We ran r²SCAN+U on a disordered solid solution of LaV0.5Sc0.5O3 [Pnma, orthorhombic] and found that its mean nearest neighbour distances (V–O) is 2.03 Å and its mean nearest neighbour distances (Sc–O) is 2.09 Å.
We ran r²SCAN+U on a random alloy of CaV0.5Rh1.5O4 [Pnma] and found that its mean nearest neighbour distances (V–O) is 2.03 Å and its mean nearest neighbour distances (Rh–O) is 2.06 Å.